DFT results

When Cl at the asymmetric 52.2° grain boundary (3 -4 0)/(2 -11 10) (Σ75) in fcc Cu (lowest arrangement found, 4.17 solute atoms per nm²) is calculated with DFT (PBEsol) (remark: not checked against measurements; the solute changed the boundary's structure), the segregation energy from its most stable site in bulk Cu (negative if bound) (mean per solute atom) is -1.73 eV.